Computed values

DFT (r2SCAN) predicts that the (10-10) surface of BaSn2Te3 (space group P-3m1) (15.9 Å film) has a conduction band minimum below the vacuum level of 3.77 eV.
DFT (LDA) predicts that a two-dimensional crystal of MgSnSi₂O₆ (remark: doubtful) has an E_vac − E_VBM of 4.95 eV.
SevenNet-l3i5 (machine-learned potential) gives Zr₄Ni₄LiAg (space group P4/m) an enthalpy of formation of -0.36 eV/atom.
WC predicts that a TaNiB(001) slab (space group Cmcm) (6.1 Å slab) (remark: doubtful: it includes the strain energy of another functional's geometry) has a surface energy σ of 3.44 J m-2.